DFT results

Calculations on triclinic Hg6As3PCl4 (P1) with PET-OMat-S (machine-learned potential) (remark: doubtful: it includes the strain energy of another functional's geometry) yield a mixing energy relative to Hg3As2Cl2 and Hg3P2Cl2 in the P-1 structure of 2.243 meV/atom. Calculations on Hg3AsPCl2 (P1) with r2SCAN+D3(BJ) yield a mixing energy relative to Hg3As2Cl2 and Hg3P2Cl2 in the P-1 structure of 4.838 meV/atom.